Simulation summary

w-GaN:In with In at 16.7% of cation sites, (0001) epitaxial film, biaxial strain of -2%, alloy modelled by one Ga40In8N48 SQS, spatially uniform P reversal passing through hexagonal BN-like layers by r²SCAN+rVV10 (remark: not checked against measurements) => switching barrier Eb 646.5 meV per formula unit, energy difference between the reversed and initial states at fixed dopant positions 0.2 meV per formula unit, spontaneous polarization Ps (half the switched charge along c) 137.4 μC/cm²
polar orthorhombic (Pca21) HfO2 with Tm on 6.25% of the cation sites and compensating vacancies on 1.56% of the O sites, stress-free, one quasi-random Hf30Tm2O63 cell, uniform polarization reversal with the polar and spacer layers swapping roles by DFT (r2SCAN) (remark: not checked against measurements; another path to the same state is lower) => switching barrier Eb 71.3 meV per formula unit
(Ca, Ti)-codoped w-AlN with Ca on 8.33% and Ti on 8.33% of cation sites, (0001)-oriented film at +2% biaxial strain, single Al40Ca4Ti4N48 special quasirandom structure, lowest unconstrained polarization-switching path found for 48 formula units by r²SCAN+rVV10 (remark: not checked against measurements) => switching barrier Eb 65.4 meV per formula unit
gadolinium-doped HfO2 in the polar Pca2_1 phase, Gd on 12.5% of cation sites with compensating V_O on 3.12% of O sites, 0% biaxially strained (001) film, disorder represented by a single Hf28Gd4O62 SQS, concerted polarization flip via Pbcm as the oxygens pass between cations from one side of their plane to the other by DFT-PBEsol (remark: not checked against measurements) => switching barrier Eb 176.0 meV per formula unit, energy difference between the reversed and initial states at fixed dopant positions 24.6 meV per formula unit, spontaneous polarization Ps (half the switched charge along c) 69.3 μC/cm²
Sr- and W-codoped o-Hf0.5Zr0.5O2 (Pca2₁), Sr at 3.12% and W at 3.12% of the cation sublattice, zero stress, one Hf15Zr15SrWO64 SQS supercell, coherent switching path through the t-phase by DFT (LDA) (remark: not checked against measurements; probably an upper bound) => switching barrier Eb 44.4 meV per formula unit
wurtzite Al0.67Sc0.33N with Si on 4.17% of the cation sites and C on 4.17% of the anion sites, zero pressure, single Al30Sc16Si2C2N46 SQS realization, uniform (no nucleation or domain walls) switching through the layered hexagonal structure by HSE06 on r²SCAN+rVV10 geometries (remark: not checked against measurements) => switching barrier Eb 111.2 meV per formula unit
Pca2₁ HfO2 with 6.25% Ti on the cation sites, film orientation (001), biaxial strain +2%, one Hf30Ti2O64 SQS, switching path: uniform, polar ↔ spacer layer swap by DFT (r2SCAN) (remark: not checked against measurements; probably an upper bound) => switching barrier Eb 5.1 meV per formula unit
(Ca, Si)-codoped w-GaN with Ca on 8.33% and Si on 8.33% of cation sites, (0001) epitaxial film, biaxial strain of -2%, alloy modelled by one Ga40Ca4Si4N48 SQS, spatially uniform P reversal passing through hexagonal BN-like layers by DFT-PBEsol (remark: not checked against measurements) => switching barrier Eb 595.8 meV per formula unit, energy difference between the reversed and initial states at fixed dopant positions -0.2 meV per formula unit, spontaneous polarization Ps (half the switched charge along c) 140.2 μC/cm²
w-ZnO:Be with Be at 25% of cation sites, (0001)-oriented film at +2% biaxial strain, single Zn36Be12O48 special quasirandom structure, lowest unconstrained polarization-switching path found for 48 formula units by r²SCAN+rVV10 (remark: not checked against measurements) => switching barrier Eb 47.6 meV per formula unit
HfO2:Y (Pca2₁, Y on 12.5% of cation sites, 3.12% of O sites vacant for charge balance), dopants filling adjacent (010) cation planes in turn, stress-free Hf28Y4O62 supercell, uniform polarization switching through the Pbcm phase, oxygen passing through the cation planes by DFT (LDA) (remark: not checked against measurements) => switching barrier Eb 165.4 meV per formula unit, energy difference between the reversed and initial states at fixed dopant positions 18.6 meV per formula unit, spontaneous polarization Ps (half the switched charge along c) 69.6 μC/cm²
Pca2₁ ZrO2 with 12.5% Ti on the cation sites, film orientation (111), biaxial strain +2%, one Zr28Ti4O64 SQS, switching path: uniform, polar ↔ spacer layer swap by r²SCAN+rVV10 (remark: not checked against measurements; the polar phase is strongly distorted; the band's highest image may be no saddle) => switching barrier Eb 11.6 meV per formula unit
Pca2₁ Hf0.5Zr0.5O2 with 12.5% Ti on the cation sites, film orientation (001), biaxial strain +2%, one Hf14Zr14Ti4O64 SQS, switching path: uniform, polar ↔ spacer layer swap by DFT-PBEsol (remark: not checked against measurements) => switching barrier Eb 0.9 meV per formula unit, energy difference between the reversed and initial states at fixed dopant positions -4.4 meV per formula unit, spontaneous polarization Ps (half the switched charge along c) 39.1 μC/cm²
wurtzite-type AlN containing O at 6.25% of anion sites and charge-balancing cation vacancies at 2.08% of cation sites, (0001) film at -3% biaxial strain, Al47N45O3 cell, lowest unconstrained path found for polarization reversal in 48 formula units by DFT (LDA) (remark: not checked against measurements) => switching barrier Eb 99.5 meV per formula unit
(In, La)-codoped w-AlN with In on 16.7% and La on 16.7% of cation sites, stress-free, one Al32In8La8N48 SQS, most favourable unconstrained ferroelectric reversal path identified in a cell of 48 f.u. by HSE06 on r²SCAN+rVV10 geometries (remark: not checked against measurements) => switching barrier Eb 37.0 meV per formula unit
Gd- and F-doped o-ZrO2 (Pca2₁), Gd on 12.5% of cation sites and F on 6.25% of anion sites, zero stress, one Zr28Gd4O60F4 SQS supercell, coherent switching path through the t-phase by HSE06 on r²SCAN+rVV10 geometries (remark: not checked against measurements; the tetragonal structure is distorted) => switching barrier Eb 43.1 meV per formula unit
Pca2₁ Hf0.5Zr0.5O2, (011)-oriented film at +3% biaxial strain, single Hf16Zr16O64 special quasirandom structure, lowest unconstrained polarization-switching path found for 32 formula units by DFT-PBEsol (remark: not checked against measurements; the path passes a structure below both polar states) => switching barrier Eb 19.1 meV per formula unit